Computed values

| Formula | Space group | Functional | Elastic constant (C11) [GPa] | Elastic constant (C12) [GPa] | Elastic constant (C13) [GPa] | Elastic constant (C22) [GPa] | Elastic constant (C23) [GPa] | Elastic constant (C33) [GPa] |
|---|---|---|---|---|---|---|---|---|
| Mg2Pd5As | Pbam | r2SCAN | 201 | 89.4 | 114 | 225 | 108 | 187 |